## CaTaN2(11-20) slab (space group R-3m), 9.4 Å slab
HSE06 results
DOS near E_F (about ±0.2 eV): 0.147 states/eV per atom

## Ce2Pd2Cd, (100) film, about 12 Å thick, with La for the outermost Ce
BEEF-vdW results
DOS near E_F (about ±0.2 eV): 1.949 states/eV per atom
spin polarization near E_F: 51.72 %
largest local magnetic moment (spin contribution): 0.755 Bohr magnetons

## TaPt(110) slab (space group Pmma), 9.5 Å slab
AM05 results
DOS near E_F (about ±0.2 eV): 0.957 states/eV per atom

## ErFe2B2 (space group I4/mmm)
TM results
DOS near E_F (about ±0.2 eV): 1.583 states/eV per atom
spin polarization near E_F: -78.03 %
largest local magnetic moment (spin contribution): 2.686 Bohr magnetons

## MoRh4Pt4 (space group I4/mmm)
PBEsol results
DOS near E_F (about ±0.2 eV): 0.965 states/eV per atom

## CaAu2Al(11-20) slab (space group R-3m), 4.5 Å slab
rev-vdW-DF2 results
remark: doubtful
DOS near E_F (about ±0.2 eV): 0.343 states/eV per atom

## LaAu2GaSn (space group P4/nmm)
r²SCAN+SOC results
DOS near E_F (about ±0.2 eV): 0.351 states/eV per atom

## RuPtNi2 (space group I-4m2)
HSE06 results
DOS near E_F (about ±0.2 eV): 0.727 states/eV per atom
mean Fermi speed: 4.191 10⁵ m/s

## Sr3Pd2Ge4 (space group C2/m), (110) surface, 7.8 Å film
r²SCAN results
DOS near E_F (about ±0.2 eV): 0.581 states/eV per atom

## La3BiSe2(10-10) slab (space group P-3m1), 3.8 Å slab
SCAN+rVV10 results
remark: doubtful
DOS near E_F (about ±0.2 eV): 0.172 states/eV per atom

## ScHfZn2 (space group Fm-3m), (110) surface, 9.3 Å film
PBEsol results
DOS near E_F (about ±0.2 eV): 0.984 states/eV per atom

## AuZn (space group P213), (001) surface, 7.5 Å film
HSE06 results
remark: doubtful
DOS near E_F (about ±0.2 eV): 0.241 states/eV per atom

## CrCo2Ge Heusler alloy(110) slab, 8.0 Å slab
WC results
DOS near E_F (about ±0.2 eV): 1.091 states/eV per atom
spin polarization near E_F: 63.01 %
largest local magnetic moment (spin contribution): 2.812 Bohr magnetons

## La2PtAs(010) slab (space group Cmcm), 11.8 Å slab
WC results
DOS near E_F (about ±0.2 eV): 0.588 states/eV per atom

## MoRh2Co(100) slab (space group I4/mmm), 7.5 Å slab
r²SCAN results
DOS near E_F (about ±0.2 eV): 1.065 states/eV per atom
spin polarization near E_F: -3.61 %
largest local magnetic moment (spin contribution): 2.117 Bohr magnetons

## Ti3Ru2Pt (space group P4/mmm)
vdW-DF2 results
DOS near E_F (about ±0.2 eV): 1.021 states/eV per atom

## TiWO3(100) slab (space group C2/m), 10.4 Å slab
r²SCAN results
DOS near E_F (about ±0.2 eV): 0.501 states/eV per atom

## TiMoSe4 (space group Cm)
rVV10 results
DOS near E_F (about ±0.2 eV): 0.659 states/eV per atom
Hill shear modulus: 23.45 GPa
Young's modulus E in the Hill approximation: 60.19 GPa
Poisson's ratio (Voigt–Reuss–Hill average): 0.283

## BaPtAuBi2, thin (100)-oriented layer, thickness t ≈ 10 Å (ordered-cell indices), As substitution at the outermost Bi sites
HSE06 results
DOS near E_F (about ±0.2 eV): 0.325 states/eV per atom

## Nb2Mo3(110) slab (space group P4/mmm), 9.0 Å slab
MS1 results
DOS near E_F (about ±0.2 eV): 0.743 states/eV per atom

## CaHg2(11-20) slab (space group P6/mmm), 12.2 Å slab
TASK results
remark: doubtful
DOS near E_F (about ±0.2 eV): 0.580 states/eV per atom

## Ir2AuSi2 (space group I4/mmm)
r²SCAN+SOC results
DOS near E_F (about ±0.2 eV): 0.178 states/eV per atom

## Ir2AuZn3(110) slab (space group P4/mmm), 4.4 Å slab
HISS results
DOS near E_F (about ±0.2 eV): 0.480 states/eV per atom

## Au6AgIn3(010) slab (space group P2_1/m), 4.6 Å slab
PBEsol results
DOS near E_F (about ±0.2 eV): 0.332 states/eV per atom